Simulation summary

4H-carborundum, N interstitial, 4H polytype, charge +1, C1 but nearly Cs symmetry, local vibrational mode: the highest of 3, mainly a stretch of C-N / r2SCAN / fraction of the mode's kinetic energy on a C atom 1.32 Å from the defect's N atom 0.50 / kinetic energy distribution (KED) fraction for the N atom in the defect 0.48 / angle between the c axis and the displacement of the defect N atom 51 °